DFT results

With DFT-r2SCAN, we obtain for UBC in Cmcm, No. 63 (spin-restricted) a mass density of 12.21 g/cm3, a crystal binding energy relative to isolated atoms of 6.92 eV/atom and a D(E_F) of 1.096 per eV per atom.

With DFT-PBE, we obtain for ThCr2Si2-type Co2NpSi2 a mass density of 9.36 g/cm3, an energy relative to competing phases of -48 meV/atom, a crystal binding energy relative to isolated atoms of 5.40 eV/atom and a D(E_F) of 1.52 per eV per atom.